{"formula": "HfVB2", "sg": "P4/mmm, #123", "xc": "PBEsol", "E_f [eV per atom]": -0.31}
{"formula": "WMoCuAl5", "sg": "P4/mmm", "xc": "revPBE", "remark": "doubtful: it includes the strain energy of another functional's geometry", "E_f [eV per atom]": -0.18}
{"formula": "zinc germanium nitride", "sg": "R-3m, #166", "xc": "PBE+D3(BJ)", "E_f [eV per atom]": -0.06}
{"formula": "TiTaCu2", "sg": "Fm-3m, #225", "xc": "PET-MAD-S 1.6 (machine-learned potential)", "E_f [eV per atom]": 0.14}